Computed values

When CuAuAl2O4 in P-6m2 (at 300 K) is calculated with r2SCAN, the cutoff frequency for 50% of the phonon heat transport in 100 nm grains is 214 1/cm and the cutoff frequency for 90% of the phonon heat transport in 100 nm grains is 424 1/cm. We ran r2SCAN on ScAsO3 in C2/c (at 300 K) and found that its phononic part of the thermal conductivity for heat flow along the crystallographic a axis is 6.2 W/m-K, its b-direction phonon thermal conductivity kph is 3.8 W/m-K and its κ_lat (c axis) is 6.6 W/m-K. We ran r²SCAN with spin–orbit coupling on VO(PO4) in P4/n and found that its σ/τ at zero doping and T = 900 K is 0.00012 ×10¹⁸ per Ω m s. When Na2Er2B2TeO10 in P21/c is calculated with r2SCAN (remark: 4f levels left out), the E_above_hull is 0.0 meV atom⁻¹, the density ρ is 5.71 g/cm^3 and the DFT+SOC formation energy is -2.666 eV per atom.